Computed values

Compound & Space group & Case & Functional & Remark & Energy of substitution [eV] \\
\hline
C15 YIr$_{2}$ & - & substitutional Pd on the Ir site, 1 of 16 replaced & r2SCAN & - & 0.13 \\
rhombohedral La$_{2}$NP & R$\bar{3}$m & substitutional Ca on the La site, 1 of 14 replaced & PBE & - & 1.32 \\
CuAu-type CuInS$_{2}$ & - & substitutional Ni on the Cu site, 1 of 8 replaced & r²SCAN+rVV10 & doubtful: it includes the strain energy of another functional's geometry & 0.66 \\
cubic Ta$_{5}$AuS & F$\bar{4}$3m & substitutional Te on the S site, 1 of 4 replaced & optB88-vdW & doubtful: it includes the strain energy of another functional's geometry & 3.33 \\
hexagonal CaNi$_{4}$PbSi$_{2}$ & P$\bar{6}$m2 & substitutional Pt on the Ni site (7-fold site), 1 of 16 replaced & LAK & doubtful: it includes the strain energy of another functional's geometry & -0.89 \\
ZnCdGe2P4 & I-4 & Au substituting for Cd, 1 in 4 & PBEsol & - & 0.58 \\
tetragonal GeSe$_{2}$ & I$\bar{4}$2d & substitutional Cl on the Se site, 1 of 16 replaced & MACE-MPA-0 (machine-learned potential) & - & -0.51 \\
TaNbN2 & Pmma & Pb substituting for Nb, 1 in 8 & LAK & doubtful: it includes the strain energy of another functional's geometry & 6.44 \\
monoclinic SnSi$_{2}$C$_{3}$ & Cm & substitutional Al on the Si site (site 1 of 4), 1 of 8 replaced & r²SCAN+D3(BJ) & - & 1.08 \\
3C-SiC & F$\bar{4}$3m & substitutional N on the C site, 1 of 16 replaced & PBE & - & -0.34 \\
HfTiSe2Te2 & P2/m & Bi substituting for Se, 1 in 8 & r²SCAN+rVV10 & doubtful: it includes the strain energy of another functional's geometry & 2.61 \\
orthorhombic ordered Ta$_{0.25}$Nb$_{0.75}$Al$_{3}$ & Pmmm & substitutional vanadium on the Nb site (site 2 of 2), 1 of 6 replaced & MACE-MPA-0 (machine-learned potential) & - & 0.75 \\
monoclinic InGaO$_{3}$ & Cm & substitutional As on the O site (next to 2 Ga), 1 of 18 replaced & PBE & - & 4.33 \\
Ga2Al2P3Sb & R3m & As substituting for Sb, 1 in 4 & LDA & - & -1.05 \\
CdCr2S4 & I41/amd & Cu substituting for Cd, 1 in 4 & LDA & - & 0.43 \\
orthorhombic Pb$_{2}$ZrTiO$_{6}$ & Pmm2 & substitutional N on the O site (next to 2 Ti), 1 of 24 replaced & SevenNet-l3i5+D3(BJ) (machine-learned potential) & - & 4.02 \\